Computed values

## hydrogen-terminated germanium (111) with one Ge-H bond per top-layer atom, etch step (*Ge)GeF3 → *GeF + GeF2(g) (GeF2 leaving), supercell cross-section 1.25 nm²
r²SCAN+rVV10 results
Ge–F distance of the newly created bond at the product geometry: 1.77 Å